DFT results

crystal	symmetry	method	remark	energy relative to the Pmmn ordering [meV/atom]
Zr2CN	Fmmm, No. 69	GGA-PBE	doubtful: it includes the strain energy of another functional's geometry	-0.508